DFT results

formula, space group, case, theory, remark, result
MgRuCoSi, F-43m, "(110) surface, 10.3 Å film", vdW-DF-cx, doubtful: it includes the strain energy of another functional's geometry, surface formation energy 2.12 J/m^2
TiRuIrAl, -, "slab model of the (110) surface, about 11 Å thick, with In for the outermost Al", SG4, -, work function Φ 4.32 eV